Relaxed structures from a DFT study of a Si vacancy near the interface of HfO2/SiO2 on Si0.75Ge0.25(001) strained to Si

They can include metastable forms and reference structures, such as a clean host or a free molecule. Learned potentials proposed many of the starting structures, and made any amorphous part.

A periodic cell (Ge22H4Hf33O130Si99), relaxed in r2SCAN:
288
Lattice="10.8885 0 0 0 10.8885 0 1.0626 -0.3853 38.1647" pbc="T T T"
O 2.816 2.777 0.102
O 8.299 8.133 0.135
Si 4.032 3.863 0.237
Si 9.471 9.262 0.207
Si 1.577 1.747 0.343
Si 1.998 7.067 0.295
Si 4.075 9.377 0.301
Si 7.202 6.967 0.409
Si 7.49 1.794 0.493
Si 9.123 3.565 0.491
Ge 2.822 0.053 1.542
Si 0.236 8.131 1.509
Si 8.517 0.046 1.639
Si 5.666 2.771 1.613
Si 3.059 5.52 1.648
Ge 5.578 8.139 1.651
Ge 10.92 2.747 1.781
Ge 8.296 5.381 1.75
Si 4.282 1.375 2.932
Ge 7.036 9.58 2.949
Ge 1.509 4.243 2.971
Si 9.801 6.785 2.975
Si 1.511 9.522 2.971
Si 6.901 4.085 3.149
Si 9.734 1.291 3.211
Si 4.323 6.78 3.152
Si 5.632 0.012 4.32
Ge 2.888 2.767 4.297
Ge 8.401 8.143 4.376
Si 2.902 8.208 4.382
Si 8.296 2.708 4.477
Si 0.177 5.512 4.465
Si 0.256 10.84 4.479
Si 5.634 5.426 4.564
Si 4.308 9.572 5.739
Si 6.896 1.33 5.776
Si 1.603 1.396 5.769
Si 4.208 4.034 5.801
Si 9.71 4.089 5.809
Si 1.562 6.864 5.769
Si 9.744 9.522 5.791
Si 7.026 6.812 5.851
Ge 8.342 0.008 7.145
Si 3.247 0.333 7.072
Ge 5.186 2.312 7.184
Si 0.227 2.733 7.167
Si 8.32 5.39 7.212
Ge 2.905 5.476 7.166
Ge 0.253 8.225 7.199
Si 5.652 8.217 7.175
Si 9.741 1.375 8.525
Ge 6.796 3.916 8.506
Si 4.32 6.823 8.546
Ge 1.754 9.749 8.498
Si 1.616 4.053 8.566
Si 9.72 6.802 8.577
Si 6.943 9.615 8.583
Si 11.093 0.036 9.891
Si 3.079 2.747 9.924
Ge 8.327 2.686 9.938
Si 5.621 5.437 9.933
Ge 2.996 8.228 9.94
Si 5.621 0.168 9.957
Si 11.121 5.45 9.956
Si 8.354 8.214 9.95
Si 1.606 1.424 11.122
Si 9.693 4.121 11.253
Si 1.582 6.843 11.307
Si 6.991 6.819 11.261
Si 4.405 9.605 11.281
Si 9.73 9.565 11.333
Si 7.011 1.34 11.426
Si 4.312 4.125 11.39
Ge 2.962 0.11 12.532
Ge 11.066 2.684 12.536
Ge 8.338 5.48 12.698
Si 2.977 5.567 12.716
Ge 5.705 8.188 12.745
Si 11.109 8.194 12.682
Si 8.372 -0.02 12.809
Si 5.683 2.75 12.787
Ge 1.561 4.097 13.883
Si 1.651 9.602 13.896
Si 4.3 1.347 14.086
Si 9.791 1.335 14.072
Si 9.752 6.858 14.072
Si 6.999 4.115 14.182
Si 4.247 6.931 14.197
Ge 7.054 9.525 14.342
Si 2.646 2.521 15.236
Si 10.924 5.228 15.246
Si 0.558 0.19 15.318
Si 8.728 2.981 15.337
Si 3.27 8.785 15.371
Si 5.076 10.432 15.406
Si 5.852 5.772 15.463
Si 8.267 7.84 15.636
O 1.582 1.391 15.754
O 9.829 4.117 15.822
O 7.08 6.757 15.909
H 0.804 5.847 16.347
O 3.067 3.328 16.581
O 8.193 2.198 16.671
O 11.201 10.261 16.726
H 5.337 -0.037 16.814
O 2.487 8.661 16.843
O 5.122 5.425 16.881
O 8.918 8.085 17.129
Si 1.285 9.372 17.696
O 6.48 3.553 18.045
Si 2.599 3.39 18.128
Si 7.866 2.722 18.168
O 1.074 3.982 18.244
O 10.042 5.917 18.173
Si 5.322 4.658 18.281
Si 9.798 7.506 18.373
O 11.23 8.258 18.395
O 2.689 1.909 18.746
O 9.23 3.476 18.666
O 3.835 4.225 18.8
Si 10.509 4.495 18.82
O 1.971 10.272 18.854
O 7.455 1.508 19.13
O 5.959 5.577 19.455
Si 2.073 0.768 19.692
O 9.01 7.746 19.8
O 0.57 1.286 20.056
O 6.67 10.077 20.147
Si 7.535 0.553 20.418
O 10.733 4.738 20.392
O 9.131 0.263 20.606
O 2.935 0.582 21.041
Si 6.39 5.19 20.971
Si 10.395 1.037 21.221
O 7.833 4.532 21.247
Si 9.198 7.994 21.396
Hf 6.001 8.803 21.475
O 5.284 4.158 21.599
O 6.385 6.662 21.675
O 7.076 1.217 21.81
O 3.252 5.758 21.827
O 10.366 8.958 21.759
Hf 9.719 4.466 21.997
O 4.15 8.231 22.048
O 10.033 2.419 22.068
O 9.323 6.582 22.247
O 7.856 8.574 22.221
O 2.851 3.143 22.332
O 1.551 7.698 22.315
Si 3.889 4.366 22.355
O 11.051 0.283 22.501
Si 3.014 7.185 22.534
O 5.395 10.277 22.74
Hf 3.148 1.035 22.954
O 11.294 4.816 23.313
Hf 0.696 9.235 23.292
Hf 7.581 6.636 23.498
O 2.588 9.956 23.454
Hf 6.579 0.85 23.699
O 4.903 1.957 23.749
O 1.592 1.814 23.901
O 3.84 4.601 24.013
O 6.47 5.007 23.983
Hf 10.436 1.539 24.123
O 8.86 4.863 24.115
O 8.409 1.98 24.171
O 3.346 7.206 24.21
O 5.88 7.614 24.207
Hf 1.847 3.828 24.339
Hf 4.44 9.193 24.29
O 11.463 7.826 24.825
Hf 10.429 6.031 24.899
O 10.635 10.6 24.897
O 8.729 7.45 24.953
Hf 5.039 5.921 25.148
O 6.221 10.146 25.054
O 3.717 0.334 25.224
Hf 7.503 3.604 25.177
O 10.998 3.071 25.423
O 1.379 5.478 25.634
O 6.581 1.669 25.71
Hf 4.542 2.195 25.887
O 2.717 3.008 26.064
O 5.587 4.008 26.093
Hf 2.156 7.314 26.174
O 3.715 8.77 26.193
O 6.699 6.266 26.488
O 3.758 6.019 26.672
O 8.602 9.763 26.687
O 9.787 5.989 26.773
Hf 6.819 -0.251 26.92
Hf 8.296 7.58 26.949
O 1.454 0.77 27.011
O 1.279 9.114 27.033
Hf 10.521 10.415 26.952
O 7.994 3.751 27.07
Hf 3.019 10.469 27.069
O 9.922 1.447 27.195
Hf 0.936 2.709 27.319
O 4.69 0.883 27.517
O 6.491 8.811 27.72
Hf 6.506 4.907 28.054
O 1.943 6.898 28.235
O 9.97 7.937 28.186
O 7.264 1.125 28.355
O 10.387 3.906 28.365
Hf 8.874 2.487 28.541
O 2.237 3.783 28.482
O 4.901 3.658 28.614
Hf 3.375 5.463 28.655
O 8.019 6.164 28.712
Hf 9.951 5.846 28.915
O 5.22 6.379 29.01
O 2.767 9.714 29.031
O 10.616 10.327 29.036
Hf 0.83 8.503 29.141
Hf 5.594 1.871 29.367
O 0.919 1.858 29.51
Hf 5.759 8.32 29.55
O 7.293 3.459 29.566
O 5.406 10.476 29.824
O 3.724 1.498 30.058
O 11.066 6.926 30.277
O 9.272 1.871 30.436
Hf 2.351 2.959 30.361
O 2.902 5.102 30.542
O 7.375 8.191 30.528
Hf 10.894 0.48 30.747
Hf 3.603 10.354 30.684
O 9.53 4.657 30.897
O 4.396 8.46 31.05
O 0.911 9.351 31.05
O 5.843 2.495 31.402
Hf 7.922 3.232 31.557
O 1.94 0.846 31.765
O 1.047 3.678 31.812
Si 10.567 4.492 32.115
Si 7.702 8.391 32.097
O 3.492 3.368 32.233
O 7.065 4.917 32.231
Hf 11.155 7.857 32.303
O 9.872 0.082 32.438
O 2.383 7.201 32.42
O 9.163 7.83 32.363
O 7.453 9.94 32.467
Hf 2.504 5.172 32.619
Si 4.823 2.59 32.677
O 7.795 1.693 32.789
O 11.224 5.801 32.785
O 6.49 7.578 32.913
O 3.204 9.825 32.862
O 4.253 1.105 33.046
Si 8.398 0.233 33.08
O 4.713 5.931 33.096
Hf 4.044 7.939 33.12
Si 2.739 0.463 33.153
O 9.744 3.57 33.211
Si 6.363 5.925 33.246
O 5.427 3.31 34.011
O 11.186 8.708 34.094
O 1.914 0.765 34.472
O 2.431 5.172 34.581
O 8.248 0.047 34.703
O 7.171 5.824 34.66
Si 9.964 3.417 34.873
O 3.404 7.588 34.975
O 11.492 2.87 35.211
O 8.774 2.488 35.415
O 9.626 4.897 35.412
O 9.246 7.452 35.399
O 3.473 2.526 35.489
Si 5.099 2.784 35.538
Si 10.746 8.118 35.523
Si 1.94 1.948 35.591
Si 8.477 6.042 35.614
Si 2.428 6.425 35.601
Si 7.79 1.221 35.714
O 6.178 1.551 35.669
O 11.807 6.952 35.879
O 5.427 3.775 36.794
O 10.807 9.189 36.775
O 1.837 1.266 37.057
O 2.837 5.855 37.072
O 7.868 5.958 37.118
O 8.11 0.752 37.217
H 10.689 3.623 37.342
H 5.824 9.559 37.276
O 4.012 7.916 37.964

A periodic cell (Ge22H4Hf33O130Si99), relaxed in r2SCAN:
288
Lattice="10.8885 0 0 0 10.8885 0 1.0626 -0.3853 38.1647" pbc="T T T"
O 2.881 2.728 0.085
O 8.337 8.147 0.147
Si 4.075 3.837 0.24
Si 9.514 9.272 0.225
Si 2.014 7.018 0.337
Si 4.069 9.383 0.308
Si 1.62 1.733 0.356
Si 7.235 6.985 0.404
Si 9.206 3.544 0.548
Si 7.568 1.779 0.554
Si 0.271 8.144 1.53
Ge 2.833 0.048 1.6
Si 5.696 2.751 1.631
Ge 5.618 8.189 1.63
Si 8.628 0.05 1.736
Si 3.074 5.439 1.686
Ge 8.333 5.384 1.734
Ge 0.124 2.724 1.848
Si 4.271 1.408 2.988
Si 9.825 6.788 2.956
Si 1.515 9.53 3.029
Ge 7.045 9.622 2.965
Ge 1.631 4.103 3.134
Si 6.947 4.077 3.128
Si 4.36 6.789 3.077
Si 9.941 1.253 3.344
Si 2.922 8.165 4.333
Ge 8.403 8.155 4.344
Si 5.612 0.048 4.351
Si 8.374 2.687 4.428
Si 0.215 5.503 4.428
Si 5.663 5.467 4.492
Ge 2.861 2.536 4.656
Si 0.481 10.827 4.774
Si 6.959 1.376 5.742
Si 4.256 4.115 5.737
Si 9.719 4.117 5.743
Si 1.554 6.864 5.747
Si 4.193 9.611 5.686
Si 6.999 6.865 5.788
Si 9.737 9.506 5.76
Si 2.555 0.249 6.649
Ge 8.333 0.001 7.107
Ge 5.574 2.732 7.115
Ge 2.906 5.494 7.127
Si 5.58 8.261 7.13
Si 11.031 2.814 7.191
Si 8.359 5.488 7.167
Ge 11.026 8.132 7.168
Si 4.07 1.374 8.346
Ge 1.528 9.685 8.368
Si 9.702 1.391 8.479
Ge 6.947 4.129 8.513
Si 1.517 4.15 8.519
Si 4.273 6.863 8.506
Si 6.944 9.574 8.523
Si 9.668 6.809 8.585
Si 5.536 0.08 9.791
Si 2.902 2.801 9.835
Si 11 0.018 9.857
Ge 8.307 2.735 9.929
Si 5.582 5.502 9.912
Si 11.039 5.478 9.936
Si 8.297 8.217 9.911
Ge 2.897 8.265 9.855
Si 1.504 1.418 11.081
Si 4.319 9.597 11.22
Si 6.894 1.357 11.305
Si 4.254 4.133 11.303
Si 9.666 4.125 11.265
Si 6.941 6.848 11.255
Si 1.516 6.872 11.262
Si 9.643 9.575 11.303
Ge 2.907 0.129 12.465
Ge 11.021 2.67 12.523
Si 2.925 5.575 12.641
Si 11.039 8.216 12.643
Si 8.256 0.004 12.728
Si 5.604 2.759 12.716
Ge 8.286 5.496 12.673
Ge 5.629 8.219 12.702
Ge 1.521 4.11 13.843
Si 1.594 9.624 13.838
Si 9.7 1.333 14.016
Si 4.231 1.356 14.034
Si 9.701 6.875 14.046
Si 6.932 4.114 14.13
Si 4.187 6.932 14.146
Ge 6.986 9.548 14.306
Si 2.588 2.534 15.198
Si 10.871 5.232 15.201
Si 0.487 0.201 15.263
Si 8.662 2.98 15.294
Si 3.206 8.793 15.314
Si 5.793 5.775 15.421
Si 5.004 10.443 15.357
Si 8.211 7.855 15.602
O 1.492 1.422 15.692
O 9.768 4.119 15.76
O 7.017 6.773 15.846
H 0.745 5.834 16.314
O 8.144 2.205 16.639
O 3.026 3.311 16.554
O 11.147 10.274 16.677
H 5.244 -0.015 16.766
O 2.427 8.672 16.787
O 5.096 5.418 16.854
O 8.853 8.077 17.105
Si 1.233 9.387 17.649
O 6.446 3.547 18.036
Si 7.836 2.72 18.144
Si 2.564 3.39 18.103
O 1.041 3.99 18.215
O 10.006 5.921 18.153
Si 5.293 4.658 18.261
Si 9.751 7.511 18.346
O 11.178 8.273 18.348
O 9.203 3.477 18.628
O 2.651 1.913 18.731
O 3.802 4.227 18.769
Si 10.477 4.498 18.796
O 1.926 10.281 18.808
O 7.445 1.5 19.108
O 5.93 5.574 19.439
Si 2.038 0.764 19.67
O 8.983 7.752 19.784
O 11.427 1.277 20.047
O 6.646 10.078 20.139
Si 7.511 0.555 20.407
O 10.704 4.73 20.369
O 9.104 0.256 20.608
O 2.905 0.57 21.017
Si 6.377 5.186 20.953
Si 10.37 1.03 21.219
O 7.821 4.527 21.223
Si 9.183 7.992 21.382
Hf 5.988 8.799 21.468
O 5.276 4.155 21.587
O 6.376 6.657 21.662
O 10.36 8.945 21.746
O 7.049 1.224 21.796
O 3.243 5.752 21.824
Hf 9.705 4.461 21.986
O 4.141 8.224 22.047
O 10.018 2.415 22.063
O 9.305 6.576 22.229
O 7.845 8.573 22.213
O 2.848 3.135 22.32
Si 3.883 4.36 22.35
O 1.542 7.689 22.315
O 11.027 0.274 22.497
Si 3.007 7.177 22.535
O 5.383 10.272 22.735
Hf 3.138 1.025 22.931
O 11.285 4.805 23.304
Hf 0.685 9.226 23.287
O 2.577 9.952 23.445
Hf 7.572 6.63 23.492
Hf 6.57 0.845 23.689
O 4.889 1.944 23.742
O 1.586 1.804 23.887
O 3.835 4.592 24.008
O 6.464 4.999 23.981
Hf 10.43 1.531 24.122
O 8.853 4.856 24.107
O 8.402 1.971 24.166
O 3.339 7.199 24.21
O 5.873 7.605 24.206
Hf 1.84 3.818 24.332
Hf 4.431 9.188 24.29
O 11.456 7.819 24.824
Hf 10.424 6.021 24.895
O 8.723 7.438 24.949
O 10.638 10.595 24.9
O 6.22 10.138 25.047
O 3.714 0.316 25.226
Hf 7.497 3.596 25.177
Hf 5.035 5.911 25.15
O 10.998 3.06 25.422
O 1.375 5.469 25.625
O 6.574 1.662 25.701
Hf 4.535 2.18 25.881
O 2.712 2.999 26.058
O 5.581 3.997 26.092
Hf 2.152 7.302 26.175
O 3.714 8.756 26.194
O 6.698 6.255 26.49
O 3.754 6.007 26.674
O 8.606 9.754 26.684
O 9.786 5.981 26.772
Hf 6.821 -0.261 26.914
Hf 8.298 7.569 26.948
O 1.461 0.761 27.021
O 1.281 9.104 27.036
Hf 10.525 10.407 26.956
O 7.993 3.74 27.069
Hf 3.023 10.456 27.076
O 9.929 1.439 27.2
Hf 0.941 2.701 27.322
O 4.692 0.876 27.517
O 6.497 8.804 27.723
Hf 6.51 4.9 28.061
O 1.941 6.885 28.236
O 9.973 7.926 28.188
O 7.267 1.117 28.347
O 10.39 3.898 28.366
Hf 8.877 2.478 28.544
O 2.245 3.772 28.486
O 4.908 3.654 28.626
Hf 3.379 5.457 28.663
O 8.023 6.156 28.718
Hf 9.957 5.839 28.92
O 5.225 6.376 29.014
O 2.775 9.7 29.038
O 10.623 10.317 29.041
Hf 0.833 8.494 29.146
Hf 5.602 1.861 29.37
O 0.927 1.853 29.523
O 7.304 3.451 29.571
Hf 5.777 8.316 29.561
O 5.413 10.467 29.826
O 3.733 1.488 30.064
O 11.07 6.918 30.282
O 9.276 1.854 30.437
Hf 2.364 2.952 30.371
O 7.394 8.207 30.541
O 2.907 5.092 30.55
Hf 3.611 10.342 30.692
Hf 10.904 0.47 30.755
O 9.55 4.637 30.913
O 4.415 8.453 31.061
O 0.923 9.34 31.055
O 5.865 2.469 31.408
Hf 7.938 3.217 31.565
O 1.953 0.832 31.774
O 1.069 3.663 31.833
Si 10.588 4.479 32.133
Si 7.723 8.392 32.113
O 3.523 3.36 32.241
O 7.078 4.904 32.233
Hf 11.176 7.847 32.315
O 2.406 7.188 32.434
O 9.183 7.825 32.375
O 9.894 0.079 32.452
O 7.477 9.935 32.507
Hf 2.528 5.159 32.636
Si 4.847 2.568 32.686
O 7.823 1.69 32.813
O 11.246 5.793 32.792
O 6.51 7.569 32.919
O 3.212 9.809 32.872
O 4.268 1.085 33.047
Si 8.426 0.231 33.111
O 4.738 5.919 33.114
Hf 4.065 7.928 33.136
Si 2.752 0.449 33.163
O 9.77 3.566 33.238
Si 6.389 5.916 33.252
O 5.465 3.271 34.022
O 11.216 8.706 34.103
O 1.937 0.756 34.486
O 2.451 5.171 34.597
O 8.296 0.049 34.737
O 7.216 5.816 34.656
Si 10.003 3.415 34.9
O 3.437 7.579 34.996
O 11.533 2.869 35.228
O 9.665 4.896 35.443
O 9.282 7.454 35.405
O 3.514 2.503 35.499
O 8.82 2.486 35.457
Si 10.779 8.126 35.538
Si 1.976 1.938 35.608
Si 5.142 2.763 35.556
Si 8.514 6.044 35.62
Si 2.456 6.42 35.624
O 6.236 1.543 35.72
Si 7.849 1.212 35.767
O 11.84 6.962 35.9
O 5.46 3.774 36.798
O 10.837 9.201 36.788
O 1.867 1.26 37.075
O 2.853 5.838 37.094
O 7.89 5.979 37.117
H 5.735 9.59 37.249
O 8.198 0.739 37.267
H 10.799 3.552 37.392
O 4.048 7.86 38.025

A periodic cell (Ge22H4Hf33O130Si99), relaxed in r2SCAN:
288
Lattice="10.8885 0 0 0 10.8885 0 1.0626 -0.3853 38.1647" pbc="T T T"
O 2.871 2.722 0.097
O 8.335 8.112 0.151
Si 9.5 9.247 0.229
Si 1.611 1.72 0.35
Si 4.069 3.826 0.251
Si 1.996 6.99 0.337
Si 4.062 9.352 0.295
Si 7.223 6.962 0.415
Si 7.542 1.772 0.534
Si 9.18 3.542 0.533
Si 0.261 8.111 1.535
Ge 2.835 0.024 1.573
Si 5.696 2.739 1.641
Ge 5.598 8.168 1.64
Si 8.576 0.03 1.705
Si 3.065 5.43 1.703
Ge 0.101 2.716 1.818
Ge 8.319 5.368 1.752
Si 4.293 1.353 2.973
Si 9.828 6.752 2.974
Si 1.521 9.508 3.011
Ge 7.04 9.577 2.977
Ge 1.601 4.09 3.118
Si 4.352 6.786 3.109
Si 6.939 4.065 3.151
Si 9.86 1.254 3.27
Si 5.623 0.029 4.396
Si 8.379 2.686 4.447
Ge 8.409 8.131 4.357
Si 2.904 8.178 4.39
Si 0.217 5.465 4.459
Si 5.65 5.452 4.513
Ge 2.926 2.554 4.559
Si 0.375 10.82 4.629
Si 4.328 9.497 5.717
Si 6.98 1.372 5.766
Si 9.782 4.038 5.798
Si 4.263 4.094 5.784
Si 1.544 6.845 5.774
Si 7.046 6.806 5.808
Si 9.731 9.492 5.772
Si 1.826 1.027 6.277
Ge 8.355 0.001 7.131
Si 0.267 2.66 7.219
Ge 5.616 2.738 7.151
Ge 2.895 5.472 7.153
Si 8.425 5.451 7.184
Si 5.65 8.199 7.18
Ge 11.043 8.152 7.192
Ge 1.589 9.83 8.173
Si 4.12 1.37 8.33
Si 9.699 1.387 8.541
Ge 6.984 4.147 8.54
Si 4.275 6.846 8.524
Si 1.521 4.127 8.562
Si 9.69 6.811 8.597
Si 6.978 9.568 8.553
Si 11.033 -0.012 9.842
Si 5.564 0.097 9.797
Si 2.941 2.786 9.841
Ge 2.893 8.34 9.78
Si 5.594 5.497 9.932
Si 11.068 5.481 9.945
Si 8.325 8.208 9.932
Ge 8.321 2.728 9.956
Si 1.524 1.406 11.07
Si 1.54 6.911 11.232
Si 4.329 9.609 11.202
Si 6.915 1.362 11.327
Si 4.271 4.126 11.319
Si 9.681 4.136 11.276
Si 6.952 6.851 11.27
Si 9.675 9.57 11.313
Ge 2.924 0.131 12.469
Ge 11.04 2.671 12.518
Si 2.942 5.599 12.625
Si 8.282 0.004 12.733
Si 5.619 2.757 12.735
Ge 8.3 5.497 12.685
Ge 5.632 8.229 12.698
Si 11.065 8.214 12.652
Ge 1.54 4.124 13.828
Si 1.614 9.629 13.846
Si 9.721 1.336 14.018
Si 4.242 1.357 14.044
Si 6.949 4.117 14.143
Si 4.199 6.94 14.147
Si 9.719 6.876 14.055
Ge 6.997 9.553 14.306
Si 2.601 2.547 15.194
Si 10.889 5.231 15.203
Si 0.505 0.21 15.267
Si 8.682 2.982 15.3
Si 3.223 8.799 15.324
Si 5.805 5.781 15.423
Si 5.019 10.448 15.369
Si 8.222 7.86 15.601
O 1.498 1.442 15.692
O 9.793 4.114 15.767
O 7.029 6.778 15.849
H 0.77 5.828 16.315
O 8.162 2.205 16.645
O 3.032 3.326 16.553
O 11.166 10.286 16.683
H 5.262 -0.012 16.777
O 2.439 8.673 16.796
O 5.101 5.431 16.855
O 8.859 8.086 17.108
Si 1.245 9.392 17.653
O 6.457 3.558 18.028
Si 7.845 2.727 18.144
Si 2.572 3.396 18.101
O 1.05 3.996 18.222
O 10.014 5.929 18.153
Si 5.3 4.665 18.257
Si 9.758 7.518 18.345
O 11.184 8.281 18.352
O 9.209 3.485 18.634
O 2.659 1.918 18.726
O 3.812 4.229 18.77
Si 10.484 4.506 18.797
O 1.937 10.283 18.816
O 7.445 1.515 19.115
O 5.936 5.578 19.439
Si 2.047 0.771 19.668
O 8.988 7.756 19.785
O 11.436 1.286 20.047
O 6.651 10.086 20.139
Si 7.517 0.562 20.406
O 10.708 4.741 20.371
O 9.111 0.263 20.601
O 2.913 0.58 21.017
Si 6.378 5.191 20.953
Si 10.376 1.037 21.215
O 7.821 4.533 21.228
Si 9.185 7.995 21.382
Hf 5.99 8.805 21.464
O 5.276 4.159 21.588
O 6.375 6.662 21.663
O 10.358 8.951 21.75
O 7.057 1.225 21.799
O 3.244 5.758 21.824
Hf 9.707 4.466 21.984
O 10.021 2.42 22.061
O 4.143 8.23 22.051
O 9.308 6.582 22.232
O 7.845 8.576 22.212
O 2.846 3.141 22.321
Si 3.883 4.365 22.349
O 1.544 7.696 22.313
O 11.032 0.28 22.494
Si 3.007 7.183 22.534
O 5.385 10.276 22.734
Hf 3.139 1.031 22.93
O 11.285 4.81 23.304
Hf 0.686 9.232 23.286
O 2.578 9.958 23.444
Hf 7.57 6.632 23.49
Hf 6.571 0.848 23.69
O 4.89 1.948 23.743
O 1.587 1.809 23.888
O 3.834 4.597 24.008
O 6.463 5.002 23.982
Hf 10.43 1.536 24.117
O 8.853 4.86 24.107
O 8.403 1.976 24.167
O 3.338 7.203 24.21
O 5.872 7.607 24.207
Hf 1.841 3.823 24.331
Hf 4.432 9.191 24.288
O 11.455 7.824 24.822
Hf 10.422 6.026 24.893
O 8.721 7.442 24.949
O 10.636 10.6 24.897
O 6.22 10.14 25.048
Hf 5.034 5.915 25.15
O 3.714 0.32 25.228
Hf 7.497 3.6 25.176
O 10.997 3.063 25.42
O 1.373 5.473 25.626
O 6.574 1.664 25.702
Hf 4.534 2.184 25.881
O 2.711 3.003 26.058
O 5.58 4 26.093
Hf 2.15 7.306 26.173
O 3.712 8.76 26.192
O 6.696 6.259 26.491
O 3.752 6.011 26.673
O 8.605 9.756 26.685
O 9.784 5.984 26.77
Hf 6.82 -0.258 26.914
Hf 8.296 7.571 26.947
O 1.459 0.764 27.02
O 1.278 9.107 27.036
Hf 10.524 10.411 26.953
O 7.991 3.742 27.07
Hf 3.022 10.459 27.074
O 9.927 1.442 27.2
Hf 0.938 2.704 27.318
O 4.69 0.879 27.518
O 6.495 8.807 27.724
Hf 6.507 4.901 28.059
O 1.937 6.887 28.235
O 9.97 7.927 28.189
O 7.265 1.119 28.349
O 10.388 3.9 28.366
Hf 8.875 2.481 28.543
O 2.242 3.773 28.485
O 4.904 3.654 28.625
Hf 3.375 5.459 28.66
O 8.021 6.155 28.717
Hf 9.954 5.841 28.917
O 5.22 6.377 29.013
O 2.772 9.7 29.037
O 10.62 10.318 29.039
Hf 0.83 8.495 29.145
Hf 5.598 1.863 29.369
O 0.923 1.853 29.521
O 7.299 3.452 29.571
Hf 5.769 8.315 29.559
O 5.41 10.467 29.827
O 3.73 1.488 30.064
O 11.065 6.92 30.283
O 9.273 1.857 30.438
Hf 2.36 2.952 30.367
O 2.903 5.095 30.548
O 7.385 8.194 30.54
Hf 3.607 10.342 30.691
Hf 10.9 0.472 30.752
O 9.543 4.639 30.912
O 4.41 8.453 31.064
O 0.918 9.341 31.055
O 5.858 2.476 31.409
Hf 7.932 3.219 31.563
O 1.949 0.832 31.772
O 1.063 3.665 31.828
Si 10.582 4.479 32.13
Si 7.714 8.389 32.11
O 3.514 3.362 32.239
O 7.075 4.905 32.238
Hf 11.167 7.848 32.313
O 9.887 0.076 32.448
O 2.398 7.191 32.435
O 9.175 7.826 32.376
O 7.467 9.935 32.492
Hf 2.52 5.161 32.63
Si 4.839 2.575 32.686
O 7.815 1.689 32.808
O 11.239 5.793 32.791
O 6.505 7.57 32.924
O 3.21 9.812 32.875
Si 8.416 0.228 33.1
O 4.263 1.092 33.051
O 4.73 5.921 33.111
Hf 4.056 7.929 33.138
Si 2.749 0.452 33.161
O 9.765 3.564 33.235
Si 6.38 5.917 33.254
O 5.451 3.282 34.025
O 11.205 8.696 34.108
O 1.928 0.76 34.48
O 2.443 5.162 34.592
O 8.279 0.042 34.725
O 7.197 5.814 34.665
Si 9.99 3.41 34.896
O 3.428 7.568 35
O 11.519 2.865 35.233
O 8.806 2.479 35.447
O 9.648 4.888 35.441
O 9.269 7.444 35.414
O 3.501 2.508 35.504
Si 10.769 8.111 35.54
Si 1.965 1.938 35.605
Si 5.129 2.765 35.555
Si 8.497 6.035 35.626
Si 2.447 6.406 35.623
Si 7.829 1.208 35.748
O 6.216 1.539 35.703
O 11.831 6.948 35.902
O 5.454 3.762 36.81
O 10.828 9.182 36.796
O 1.863 1.248 37.068
O 2.84 5.813 37.093
O 7.876 5.963 37.126
H 5.745 9.53 37.231
O 8.164 0.735 37.251
H 10.755 3.574 37.379
O 4.034 7.83 38.027
